At the r²SCAN on HSE06 geometries level, the point defect Cr_Zr in monoclinic zirconia (P21/c) (charge 0, spin 1, about C1 symmetry, nucleus: O with 1 Cr at 1.80 Å and 2 Zr at 2.15 to 2.20 Å, 1.8 Å from the atom with the most spin) shows a ¹⁷O NQCC of -2.85 MHz and a ∫(ρ↑ − ρ↓) dV over the atom's Voronoi cell of -0.025 electrons.

According to r²SCAN on HSE06 geometries, Li_i–N_O in monoclinic hafnium oxide (P21/c) (charge -1, spin 1/2, on the O site with 4 Hf at a mean 2.20 Å, about C1 symmetry, nucleus: O with 1 Li at 2.03 Å and 4 Hf at 2.14 to 2.30 Å, 3.93 Å from the atom with the most spin) (remark: this charge is never the stable one) has a ¹⁷O NQCC of 1.03 MHz and a ∫(ρ↑ − ρ↓) dV over the atom's Voronoi cell of 0.031 electrons.